Relaxed structures from a DFT study of these cases:
- an O vacancy with added NH near the interface of amorphous ZrO2 on amorphous Al2O3
- an O vacancy near the interface of amorphous ZrO2 on amorphous Al2O3

They can include metastable forms and reference structures, such as a clean host or a free molecule. Learned potentials proposed many of the starting structures, and made any amorphous part.

A periodic cell (Al52HNO157Zr40, charge +2), relaxed in r2SCAN:
251
Lattice="11 0 0 0 11 0 0 0 23.5601" pbc="T T T"
O 0.699 4.523 0.135
Zr 0.004 6.552 0.204
Zr 1.078 9.475 0.348
Zr 4.606 2.284 0.443
O 2.295 0.145 0.529
O 9.592 3.095 0.528
O 3.819 5.38 0.505
O 6.965 7.187 0.568
Zr 8.089 1.803 0.811
O 9.908 8.209 1.027
Zr 7.935 8.88 1.022
Zr 4.406 10.016 1.035
O 4.306 7.753 1.442
O 8.498 10.92 1.387
O 1.383 7.616 1.473
O 0.831 1.931 1.644
O 7.433 4.946 1.605
O 6.218 9.788 1.778
Zr 5.383 5.776 1.915
O 4.289 1.064 1.996
O 4.985 3.662 2.043
O 10.173 5.784 2.117
Zr 10.969 3.777 2.156
O 0.601 9.926 2.312
O 6.931 1.621 2.593
O 3.208 9.832 2.683
Zr 2.02 0.592 2.754
O 1.632 4.298 3.007
Zr 10.629 8.116 2.976
O 8.443 8.945 3.104
Zr 2.939 7.889 3.26
Zr 8.317 5.329 3.398
O 3.922 6.122 3.388
O 6.648 6.671 3.404
Zr 7.372 10.758 3.386
Zr 5.16 2.356 3.605
O 9.487 3.56 3.593
O 1.199 7.027 4.002
O 3.292 1.54 4.139
O 9.004 0.67 4.234
O 6.944 3.911 4.227
O 9.409 6.973 4.362
O 0.942 0.752 4.461
O 6.068 9.581 4.507
Zr 2.653 4.92 4.557
O 4.392 3.881 4.723
Zr 7.479 7.936 4.884
O 10.951 8.999 4.883
Zr 8.332 2.469 5.015
O 6.431 1.456 5.184
O 3.438 8.383 5.159
Zr 10.389 10.808 5.522
O 1.746 3.358 5.606
O 7.562 5.963 5.712
O 8.538 9.556 5.724
Zr 0.04 7.12 5.887
Zr 2.327 1.399 5.961
Zr 5.841 4.74 5.976
O 1.678 5.856 6.156
Zr 4.78 9.43 6.171
O 10.041 1.945 6.272
O 10.23 5.22 6.298
O 4.142 0.395 6.386
O 4.222 5.923 6.498
O 7.728 3.437 6.719
O 6.504 8.296 6.687
O 1.303 10.839 6.752
O 4.877 3.244 7.19
Zr 0.742 4.111 7.203
Zr 5.783 1.402 7.405
O 1.098 8.062 7.393
Zr 8.504 5.216 7.511
O 7.808 0.754 7.605
Zr 7.842 9.635 7.616
O 9.949 10.429 7.623
Zr 2.904 6.879 7.664
O 9.348 7.346 7.725
O 1.624 2.313 7.911
O 6.442 5.299 7.967
O 3.738 8.738 7.996
O 5.851 10.329 8.014
Zr 9.566 1.591 8.232
O 10.018 3.724 8.415
Zr 0.794 9.847 8.404
O 1.482 5.498 8.542
Zr 5.1 4.249 9.006
O 4.097 1.017 9.068
O 6.228 2.429 9.179
O 0.049 0.755 9.518
O 4.049 6.064 9.459
O 8.567 5.561 9.552
O 8.406 9.222 9.615
Zr 4.323 10.01 9.567
O 3.198 3.642 9.742
Zr 9.548 7.425 9.741
Zr 2.221 1.773 9.815
O 2.21 10.418 9.828
O 0.065 8.72 10.023
O 8.926 2.141 10.099
O 5.755 8.403 10.294
O 2.273 7.423 10.386
Zr 2.09 5.291 10.454
Zr 9.559 4.023 10.6
O 0.8 3.688 10.652
O 5.799 10.878 10.859
Zr 5.522 1.863 10.969
O 5.598 4.043 11.019
H 7.671 6.556 10.961
O 10.619 6.072 11.053
Zr 4.341 7.243 11.181
Zr 7.245 9.564 11.235
Zr 10.177 0.833 11.44
O 3.629 1.674 11.482
O 7.992 7.336 11.454
Zr 1.551 9.023 11.549
O 3.661 9.144 11.525
O 1.238 1.43 11.803
O 8.203 0.356 11.948
O 8.223 4.47 12.128
O 3.06 5.884 12.241
O 10.125 2.721 12.252
O 10.912 10.082 12.296
Al 0.831 3.19 12.39
Al 6.493 4.411 12.461
N 5.747 6.293 12.825
Al 10.715 6.274 12.821
Al 2.699 1.258 12.945
O 6.416 2.32 12.855
O 0.981 7.521 13.045
O 0.625 4.814 13.242
O 7.357 8.979 13.178
Al 7.475 7.154 13.293
O 2.115 10.476 13.408
Al 8.182 1.396 13.483
O 2.194 2.94 13.538
O 9.117 6.299 13.698
Al 2.47 6.716 13.705
O 4.222 0.722 13.82
O 9.858 0.74 13.874
O 4.895 5.969 14.148
O 3.429 8.154 14.149
Al 0.333 10.664 14.058
O 6.806 4.46 14.219
Al 8.558 4.552 14.238
Al 5.621 1.614 14.325
Al 3.627 10.027 14.385
O 8.747 2.813 14.469
O 7.019 0.526 14.59
Al 6.989 9.744 14.747
Al 1.588 4.078 14.851
O 6.872 7.313 15.024
Al 4.971 7.625 15.014
O 5.281 9.436 15.028
O 0.925 1.185 15.075
Al 10.299 2.111 15.116
O 2.254 5.76 15.201
Al 5.55 4.621 15.357
O 10.868 9.663 15.428
O 10.895 3.844 15.515
O 5.246 2.806 15.614
O 8.265 9.258 15.863
O 8.54 5.198 16.014
O 3.188 10.8 15.97
Al 8.282 7.411 16.144
Al 2.238 1.333 16.229
O 2.445 3.167 16.169
O 10.042 7.123 16.395
O 9.732 1.252 16.547
Al 10.309 5.219 16.634
O 4.367 7.174 16.63
Al 9.376 10.461 16.59
Al 0.121 8.489 16.712
Al 2.415 6.291 16.96
O 5.896 4.929 17.073
O 1.709 7.947 17.344
Al 5.573 2.394 17.39
Al 4.212 10.447 17.381
O 7.304 2.894 17.539
Al 7.693 4.725 17.534
O 0.82 5.551 17.483
O 5.409 0.7 17.697
O 7.387 7.147 17.662
O 8.043 0.045 17.795
Al 8.579 1.709 17.768
O 10.388 9.709 17.848
O 2.568 1.517 17.941
Al 5.61 7.568 17.86
Al 2.597 3.381 17.957
O 5.452 9.3 17.977
O 3.237 5.174 18.078
O 9.664 4.458 18.171
O 2.873 10.108 18.488
O 4.442 3.159 18.578
Al 4.928 4.973 18.659
Al 6.727 10.373 18.741
Al 2.076 8.655 18.936
O 1.196 3.554 19.081
Al 0.221 5.053 19.173
O 7.623 5.147 19.276
O 5.311 6.617 19.29
O 9.159 2.099 19.351
Al 7.961 7.048 19.443
Al 2.592 0.558 19.532
Al 10.657 10.406 19.46
O 7.491 8.945 19.579
O 0.781 0.708 19.74
O 9.673 6.998 19.688
Al 8.836 3.885 19.811
O 0.66 9.029 19.915
O 1.085 6.281 20.187
O 3.032 7.937 20.192
O 6.639 0.468 20.257
Al 0.895 2.393 20.398
O 5.283 4.474 20.446
O 2.668 2.063 20.506
Al 3.914 3.256 20.628
O 9.388 10.787 20.588
Al 8.22 1.292 20.701
O 10.323 4.218 20.741
Al 10.956 7.589 20.65
O 3.689 10.694 20.793
O 7.818 3.067 21.048
Al 2.652 6.34 21.037
Al 5.739 6.118 21.134
O 7.228 7.066 21.138
Al 7.18 8.811 21.302
O 2.914 4.568 21.368
Al 3.921 8.94 21.385
Al 5.24 0.337 21.461
O 5.021 2.267 21.613
O 5.601 9.427 21.707
Al 6.359 3.483 21.842
O 4.348 6.968 21.908
O 0.391 2.404 22.122
Al 9.443 10.639 22.346
O 0.066 8.081 22.357
O 8.388 1.032 22.485
O 6.412 5.103 22.529
Al 10.319 3.858 22.569
O 8.307 9.303 22.574
O 1.983 6.413 22.75
O 9.379 5.502 22.938
Al 2.468 4.564 23.149
O 3.102 8.905 23.059
O 10.995 10.95 23.073
O 5.082 0.393 23.246
O 2.727 2.79 23.444
Al 1.242 1.535 23.475
O 6.547 2.752 23.514
Al 7.72 5.692 23.541
Al 3.483 7.103 23.535

A periodic cell (Al52HNO157Zr40, charge +2), relaxed in r2SCAN:
251
Lattice="11 0 0 0 11 0 0 0 23.5601" pbc="T T T"
O 0.706 4.507 0.138
Zr 0.013 6.557 0.147
Al 3.275 7.132 0.089
Zr 4.621 2.24 0.42
Zr 1.112 9.456 0.386
O 9.616 3.082 0.514
O 7.075 7.262 0.493
O 2.313 0.137 0.591
O 3.722 5.404 0.552
Zr 8.137 1.779 0.839
O 10.098 8.284 1.045
Zr 8.036 8.914 1.072
Zr 4.479 9.975 1.059
O 1.668 7.537 1.276
O 4.371 7.764 1.426
O 8.601 10.928 1.448
O 7.428 4.981 1.554
O 0.856 1.931 1.666
O 6.312 9.817 1.776
Zr 5.336 5.782 1.876
O 4.345 1.059 1.997
O 4.997 3.66 2.007
Zr 0.022 3.794 2.149
O 10.204 5.857 2.105
O 0.765 9.785 2.409
O 6.97 1.603 2.619
O 3.338 9.853 2.74
Zr 2.087 0.585 2.77
O 1.625 4.311 3.087
Zr 10.622 8.045 3.057
O 8.498 8.913 3.124
Zr 2.942 7.908 3.248
Zr 8.302 5.321 3.332
O 3.925 6.128 3.375
O 6.657 6.669 3.389
O 9.5 3.58 3.545
Zr 7.429 10.756 3.473
Zr 5.183 2.374 3.576
O 1.213 7.053 3.929
O 3.283 1.612 4.109
O 9.077 0.74 4.207
O 6.97 3.936 4.232
O 9.362 6.923 4.404
O 0.988 0.732 4.486
O 6.033 9.513 4.456
Zr 2.684 4.965 4.617
O 4.43 3.888 4.724
Zr 7.449 7.904 4.884
Zr 8.366 2.521 5.013
O 10.866 8.951 4.984
O 6.488 1.43 5.161
O 3.389 8.329 5.19
Zr 10.404 10.829 5.51
O 8.427 9.683 5.627
O 1.836 3.368 5.667
O 7.457 5.998 5.824
Zr 2.358 1.385 5.982
Zr 5.816 4.724 6.042
Zr 10.889 7.111 6.043
Zr 4.768 9.393 6.11
O 4.182 0.358 6.174
O 1.57 5.879 6.16
O 10.036 1.995 6.292
O 10.13 5.138 6.267
O 4.148 5.894 6.445
O 7.667 3.43 6.731
O 6.497 8.309 6.689
O 1.31 10.841 6.784
O 4.825 3.214 7.24
Zr 0.669 4.099 7.161
Zr 5.757 1.394 7.293
O 1.098 8.064 7.45
O 7.781 0.807 7.644
Zr 8.45 5.242 7.578
Zr 7.792 9.713 7.563
O 9.902 10.455 7.57
Zr 2.857 6.851 7.668
O 9.413 7.271 7.667
O 1.423 2.311 7.921
O 5.779 10.37 7.908
O 6.392 5.19 8.096
O 3.793 8.681 8.063
Zr 9.537 1.64 8.255
O 9.941 3.762 8.443
Zr 0.694 9.85 8.415
O 1.51 5.402 8.54
O 3.782 1.005 8.649
Zr 5.076 4.074 9.137
O 6.082 2.189 9.245
O 4.036 5.984 9.405
Zr 4.178 10.195 9.416
O 10.931 0.733 9.55
O 8.334 9.171 9.467
O 8.57 5.61 9.639
Zr 2.168 1.789 9.731
O 2.107 10.444 9.804
O 3.167 3.6 9.893
Zr 9.526 7.43 9.885
O 0.061 8.735 10.059
O 8.911 2.195 10.169
O 2.213 7.377 10.321
Zr 2.002 5.304 10.492
O 0.761 3.641 10.593
Zr 9.614 4.068 10.625
O 5.901 10.594 10.572
O 6.248 7.877 10.895
Zr 4.285 7.213 11.025
Zr 5.827 1.571 11.118
O 5.693 3.842 11.103
O 10.749 6.021 11.056
O 3.857 1.315 11.311
H 6.841 6.061 11.276
O 3.719 9.131 11.274
Zr 7.529 9.607 11.304
Zr 10.183 0.926 11.493
Zr 1.553 9.012 11.537
O 1.355 1.448 11.719
O 8.758 7.909 11.702
O 8.089 0.484 11.937
N 6.372 6.76 11.863
O 8.314 4.407 12.191
O 3.278 5.915 12.207
O 10.243 2.748 12.345
Al 0.957 3.157 12.349
O 10.913 10.16 12.288
Al 6.659 3.973 12.513
Al 2.849 1.211 12.826
Al 10.873 6.297 12.837
O 6.525 2.251 12.966
O 1.187 7.504 13.012
O 0.833 4.806 13.126
Al 7.741 7.337 13.17
O 7.187 9.101 13.235
O 2.137 10.475 13.311
O 2.324 2.883 13.488
Al 8.072 1.401 13.606
O 9.245 6.291 13.697
O 4.29 0.648 13.84
Al 2.798 6.619 13.812
O 9.769 0.757 13.866
O 6.719 4.81 14.039
Al 0.318 10.707 14.043
O 3.614 8.22 14.074
Al 8.521 4.637 14.211
Al 3.565 10.014 14.368
O 8.638 2.879 14.514
O 7.042 0.464 14.73
O 4.436 5.963 14.668
Al 1.594 4.077 14.8
Al 5.489 1.331 14.924
O 6.856 7.361 14.928
Al 6.936 9.686 14.873
O 0.858 1.226 15.018
Al 10.236 2.161 15.069
O 1.995 5.825 15.238
Al 4.966 7.614 15.186
Al 5.488 4.752 15.3
O 10.85 3.896 15.405
O 5.224 9.534 15.385
O 10.843 9.677 15.393
O 5.265 3.004 15.488
O 8.273 9.213 15.906
O 2.978 10.705 15.901
O 8.459 5.261 15.998
O 2.383 3.158 16.148
Al 2.174 1.298 16.2
Al 8.243 7.362 16.161
O 10.021 7.111 16.396
O 9.687 1.272 16.512
Al 10.266 5.209 16.606
Al 9.373 10.471 16.558
O 5.2 0.899 16.748
Al 0.095 8.491 16.682
O 4.422 7.503 16.866
Al 2.235 6.234 16.987
O 5.902 4.918 17.081
Al 4.361 10.304 17.065
Al 5.509 2.571 17.248
O 1.665 7.924 17.32
O 7.258 2.853 17.534
Al 7.689 4.66 17.529
O 0.723 5.494 17.542
O 7.392 7.216 17.723
O 8.052 0.035 17.827
Al 8.563 1.709 17.768
O 10.388 9.729 17.819
O 2.516 1.508 17.906
Al 2.554 3.36 17.942
O 3.223 5.183 18.025
Al 5.675 7.757 18.047
O 9.581 4.349 18.087
O 5.643 9.533 18.148
O 3.067 10.078 18.37
O 4.42 3.152 18.549
Al 4.919 5.041 18.631
Al 2.194 8.666 18.854
Al 7.037 10.226 18.972
O 1.18 3.535 19.113
Al 0.172 5.044 19.228
O 7.635 5.12 19.265
Al 2.69 0.497 19.446
O 9.146 2.082 19.356
O 5.346 6.652 19.364
Al 10.72 10.379 19.435
Al 8.033 6.937 19.492
O 0.872 0.638 19.739
O 9.768 6.839 19.657
Al 8.829 3.853 19.802
O 7.688 8.809 19.757
O 0.728 8.989 19.819
O 1.161 6.242 20.145
O 3.078 7.923 20.156
O 6.705 0.451 20.27
O 2.761 2.008 20.445
Al 1.002 2.314 20.389
O 5.324 4.461 20.406
Al 3.976 3.229 20.579
Al 0.045 7.556 20.585
O 9.449 10.785 20.566
Al 8.271 1.301 20.742
O 10.284 4.25 20.736
O 3.744 10.636 20.761
Al 2.706 6.317 21.013
O 7.853 3.067 21.093
Al 5.701 6.084 21.182
O 7.283 6.917 21.221
O 2.978 4.527 21.348
Al 5.271 0.283 21.448
Al 3.958 8.88 21.398
Al 7.24 8.653 21.466
O 5.067 2.235 21.589
O 5.664 9.363 21.693
Al 6.38 3.451 21.874
O 4.315 6.955 21.949
O 0.433 2.401 22.09
O 0.059 8.072 22.29
Al 9.521 10.618 22.322
O 8.452 0.998 22.504
Al 10.329 3.844 22.552
O 6.322 5.058 22.602
O 8.401 9.288 22.614
O 1.935 6.351 22.654
O 9.389 5.494 22.933
O 3.099 8.923 23.049
Al 2.47 4.542 23.113
O 0.054 10.954 23.077
O 5.079 0.344 23.224
O 2.742 2.765 23.431
Al 1.252 1.518 23.489
O 6.574 2.684 23.523
Al 7.711 5.722 23.479

A periodic cell (Al52HNO157Zr40, charge +2), relaxed in r2SCAN:
251
Lattice="11 0 0 0 11 0 0 0 23.5601" pbc="T T T"
O 0.72 4.495 0.106
Zr 0.021 6.522 0.164
Zr 1.124 9.452 0.277
Zr 4.61 2.222 0.406
O 2.324 0.126 0.48
O 9.612 3.072 0.513
O 3.84 5.342 0.485
O 6.967 7.173 0.501
Zr 8.106 1.789 0.785
O 9.894 8.151 0.991
Zr 7.937 8.847 1.024
Zr 4.423 9.979 1.015
O 1.391 7.614 1.429
O 4.324 7.701 1.423
O 8.502 10.905 1.382
O 0.863 1.918 1.605
O 7.448 4.927 1.561
O 6.226 9.754 1.767
Zr 5.407 5.731 1.878
O 4.304 1.015 1.97
O 4.976 3.627 2.051
Zr 0.037 3.774 2.148
O 10.21 5.745 2.079
O 0.596 9.934 2.228
O 6.935 1.611 2.566
O 3.196 9.777 2.647
Zr 2.016 0.557 2.71
Zr 10.653 8.142 2.907
O 1.692 4.285 3.025
O 8.486 8.956 3.085
Zr 2.982 7.824 3.206
Zr 8.354 5.329 3.344
O 6.711 6.685 3.337
O 3.991 6.046 3.391
Zr 7.412 10.762 3.358
Zr 5.179 2.321 3.575
O 9.549 3.583 3.611
O 1.213 7.039 3.931
O 3.312 1.483 4.112
O 9.003 0.703 4.234
O 6.98 3.925 4.22
O 9.452 6.964 4.316
O 0.925 0.771 4.395
O 6.089 9.6 4.468
Zr 2.766 4.844 4.595
Zr 7.51 7.922 4.841
O 10.975 9.035 4.803
O 4.449 3.738 4.876
Zr 8.388 2.521 5.016
O 3.456 8.304 5.106
O 6.461 1.463 5.167
Zr 10.387 10.811 5.505
O 1.708 3.338 5.58
O 7.586 5.978 5.708
O 8.549 9.548 5.723
Zr 0.151 7.156 5.76
Zr 2.308 1.391 5.905
Zr 5.926 4.723 6.051
O 1.727 5.844 6.097
Zr 4.808 9.355 6.11
O 10.071 1.962 6.267
O 4.143 0.381 6.405
O 10.263 5.421 6.451
O 4.242 5.836 6.493
O 6.471 8.22 6.596
O 7.81 3.51 6.724
O 1.288 10.837 6.663
Zr 5.833 1.304 7.226
Zr 0.74 4.123 7.195
O 1.05 8.048 7.376
O 5.166 3.225 7.458
Zr 8.523 5.343 7.595
Zr 2.896 6.854 7.645
Zr 7.907 9.47 7.644
O 9.983 10.452 7.59
O 7.776 0.785 7.691
O 1.758 2.356 7.905
O 8.975 7.555 7.905
O 3.732 8.717 7.931
O 5.897 10.253 7.871
O 6.494 5.365 8.041
Zr 9.556 1.581 8.224
O 10.053 3.713 8.408
Zr 0.856 9.902 8.39
O 1.598 5.382 8.524
O 4.765 1.21 9.141
Zr 5.14 4.365 9.161
O 4.063 6.117 9.335
Zr 4.436 10.065 9.421
O 2.431 10.782 9.41
O 0.067 0.789 9.507
O 8.71 5.612 9.625
O 8.503 9.499 9.658
Zr 2.139 1.879 9.848
Zr 9.545 7.533 9.935
O 3.313 3.696 9.968
O 0.147 8.838 10.042
O 8.921 2.14 10.077
O 5.787 8.491 10.062
O 2.202 7.393 10.249
O 6.284 3.362 10.501
Zr 2.019 5.366 10.536
O 0.83 3.604 10.625
Zr 9.61 3.995 10.591
Zr 4.384 7.318 10.984
O 5.685 10.71 11.044
Zr 5.423 1.614 11.082
O 10.789 6.066 11.072
H 6.898 6.786 11.119
O 3.539 9.173 11.288
Zr 7.33 9.588 11.283
Zr 10.148 0.78 11.426
O 3.531 1.551 11.461
O 5.626 5.431 11.566
O 8.523 7.825 11.63
Zr 1.506 8.871 11.68
O 1.194 1.354 11.805
N 6.3 6.674 11.933
O 8.112 0.427 11.95
O 10.139 2.648 12.246
O 8.337 4.387 12.152
O 3.135 6.004 12.187
Al 6.62 4.087 12.252
O 10.876 10.054 12.33
Al 0.834 3.112 12.389
O 6.28 2.351 12.899
Al 10.793 6.242 12.867
Al 2.64 1.17 12.962
O 1.09 7.465 13.099
O 0.671 4.737 13.179
Al 7.634 7.261 13.223
O 7.107 9.046 13.248
O 2.072 10.418 13.412
Al 8.132 1.362 13.522
O 2.192 2.867 13.537
O 9.166 6.279 13.696
O 4.212 0.656 13.796
Al 2.801 6.584 13.839
O 9.775 0.71 13.885
O 6.676 4.682 13.98
O 3.573 8.207 14.089
Al 0.271 10.649 14.078
Al 8.443 4.579 14.167
Al 5.541 1.61 14.401
O 8.627 2.826 14.449
Al 3.574 10.009 14.423
O 6.952 0.539 14.61
O 4.414 5.917 14.615
Al 1.52 4.056 14.836
Al 6.864 9.773 14.84
O 6.797 7.25 14.935
O 0.841 1.177 15.052
Al 10.21 2.113 15.097
O 1.963 5.796 15.239
Al 4.938 7.577 15.171
Al 5.471 4.698 15.261
O 5.197 9.503 15.39
O 10.782 9.634 15.426
O 5.202 2.918 15.522
O 10.81 3.83 15.468
O 8.188 9.214 15.858
O 3.023 10.754 15.938
O 8.426 5.192 15.973
Al 8.186 7.351 16.13
Al 2.157 1.3 16.23
O 2.358 3.153 16.16
O 9.951 7.086 16.393
O 9.633 1.227 16.51
Al 10.215 5.178 16.612
Al 9.321 10.425 16.566
Al 0.037 8.447 16.707
O 4.334 7.404 16.828
O 5.853 4.918 17.044
Al 2.218 6.232 16.984
Al 4.329 10.313 17.159
O 5.249 0.777 17.25
Al 5.475 2.449 17.279
O 1.618 7.912 17.33
O 7.222 2.854 17.528
Al 7.629 4.656 17.511
O 0.68 5.508 17.539
Al 8.494 1.673 17.749
O 7.349 7.171 17.692
O 10.323 9.681 17.838
O 8.002 10.996 17.8
O 2.434 1.517 17.933
Al 2.504 3.363 17.95
O 3.162 5.174 18.048
Al 5.607 7.648 17.997
O 9.55 4.354 18.104
O 5.546 9.385 18.185
O 2.979 10.066 18.393
O 4.365 3.154 18.545
Al 4.868 4.981 18.597
Al 2.129 8.651 18.864
Al 6.918 10.218 18.899
O 1.131 3.546 19.117
Al 0.113 5.052 19.225
O 9.122 2.046 19.321
O 7.597 5.116 19.257
O 5.29 6.581 19.335
Al 2.638 0.497 19.447
Al 8.024 6.945 19.445
Al 10.666 10.362 19.437
O 9.756 6.825 19.642
O 0.818 0.622 19.746
O 7.685 8.831 19.681
Al 8.787 3.824 19.772
O 0.678 8.976 19.84
O 6.668 0.42 20.247
O 1.107 6.213 20.21
O 3.033 7.903 20.157
Al 0.943 2.307 20.365
O 5.309 4.408 20.402
O 2.702 1.999 20.459
Al 3.935 3.206 20.559
Al 0.006 7.544 20.605
O 9.408 10.763 20.576
Al 8.236 1.264 20.7
O 10.229 4.222 20.731
O 3.706 10.635 20.761
O 7.802 3.017 21.038
Al 2.682 6.297 21.003
Al 5.746 6.043 21.103
O 7.274 6.948 21.157
O 2.957 4.525 21.34
Al 3.95 8.89 21.336
Al 5.249 0.283 21.424
Al 7.222 8.681 21.373
O 5.022 2.208 21.581
O 5.642 9.361 21.651
Al 6.34 3.435 21.814
O 4.369 6.929 21.879
O 0.406 2.393 22.076
O 0.088 8.066 22.313
Al 9.466 10.607 22.33
O 8.41 0.998 22.478
Al 10.317 3.834 22.538
O 6.381 5.043 22.529
O 8.338 9.271 22.592
O 2.012 6.381 22.727
O 9.39 5.486 22.926
O 3.143 8.869 23.031
O 0.021 10.935 23.04
Al 2.492 4.531 23.109
O 5.099 0.333 23.212
Al 1.254 1.514 23.433
O 2.743 2.759 23.413
O 6.539 2.706 23.497
Al 7.717 5.675 23.48
Al 3.514 7.063 23.498
